Formula & Case & Theory & Remark & Result \\
\hline
amorphous Ga-Zn oxide (Ga:Zn = 1:2) & O atom (bonded to 4 Zn at 1.90 to 2.07 Å), defect-free, quenched sample 6 & r²SCAN with semicore states & such values missed their lab check; a learned potential made the glass & ¹⁷O NMR quadrupolar coupling parameter C_Q 1.52 MHz \\
amorphous Ga-Zn oxide (Ga:Zn = 5:1) & O atom (bonded to 3 Ga at 1.86 to 1.99 Å), defect-free, quenched sample 5 & r²SCAN with semicore states & such values missed their lab check; a learned potential made the glass & ¹⁷O NMR quadrupolar coupling parameter C_Q 5.74 MHz \\
non-crystalline In–Ga–Zn oxide with [In]:[Ga]:[Zn] = 1:4:1 & O atom (bonded to 1 In and 2 Ga; 3.62 Å from the defect) at interstitial H (charge +1; as a hydroxyl; nearest metals Ga at 2.4 Å, Ga at 2.6 Å, In at 2.6 Å, Zn at 2.8 Å and In at 3.3 Å) & LAK on r²SCAN geometries & such values missed their lab check; a learned potential made the glass; includes a lasting rearrangement of the glass & ¹⁷O NMR quadrupolar coupling parameter C_Q 4.82 MHz \\
a-GaZnO (Ga:Zn = 1:1) & O atom (bonded to 1 Ga and 3 Zn; 3.08 Å from the defect) at an O vacancy with one H 2.5 Å away (charge -1; as H on metal; the missing O was bonded to 1 Ga and 2 Zn; the metals nearest to the vacant site are Ga at 1.6 Å, Zn at 1.7 Å, Zn at 2.2 Å, Ga at 2.9 Å and Ga at 3.3 Å) & LAK on r²SCAN geometries & such values missed their lab check; a learned potential made the glass; metals trap two of the electrons & ¹⁷O NMR quadrupolar coupling parameter C_Q 1.84 MHz \\
a-InGaO (In:Ga = 1:2) & O atom (bonded to 2 In and 1 Ga; 3.10 Å from the defect) at an O vacancy with one H 3.4 Å away (charge +1; as H on metal; the missing O was bonded to 1 In and 3 Ga; the metals nearest to the vacant site are Ga at 1.8 Å, Ga at 2.0 Å, Ga at 2.2 Å, In at 2.7 Å and Ga at 3.3 Å) & LAK on r²SCAN geometries & such values missed their lab check; a learned potential made the glass & ¹⁷O NMR quadrupolar coupling parameter C_Q 3.46 MHz \\
amorphous In-Ga-Zn oxide (In:Ga:Zn = 3:1:2) & O atom (bonded to 1 In, 1 Ga and 1 Zn; 3.19 Å from the defect) at an O vacancy holding one H (charge +1; as H on metal; the missing O was bonded to 1 In and 2 Zn; nearest metals Zn at 1.9 Å, Zn at 2.0 Å, In at 2.1 Å, In at 3.3 Å and Ga at 3.4 Å) & DFT-r2SCAN & such values missed their lab check; a learned potential made the glass & ¹⁷O NMR quadrupolar coupling parameter C_Q 5.63 MHz; η$_Q$ 0.70 \\
a-InZnO (In:Zn = 1:5) & O atom (bonded to 4 Zn; 1.57 Å from the defect) at interstitial H (charge +1; as a hydroxyl; nearest metals Zn at 2.2 Å, Zn at 2.3 Å, Zn at 2.4 Å, Zn at 2.5 Å and Zn at 2.6 Å) & DFT-r2SCAN & such values missed their lab check; a learned potential made the glass & ¹⁷O NMR quadrupolar coupling parameter C_Q 1.50 MHz; η$_Q$ 0.44 \\
a-GaZnO (Ga:Zn = 2:1) & O atom (bonded to 2 Ga and 1 Zn; 2.98 Å from the defect) at an O vacancy (charge +2; the missing O was bonded to 2 Ga and 1 Zn; nearest metals Zn at 2.4 Å, Ga at 2.5 Å, Ga at 2.8 Å, Ga at 2.9 Å and Zn at 3.3 Å) & DFT-r2SCAN & such values missed their lab check; a learned potential made the glass & ¹⁷O NMR quadrupolar coupling parameter C_Q 4.37 MHz; η$_Q$ 0.77 \\